DFT results

AgCuIn4 [I422]; PBEsol (remark: without LO-TO splitting); highest phonon wavenumber at q = 0 (without LO–TO splitting): 192 cm^-1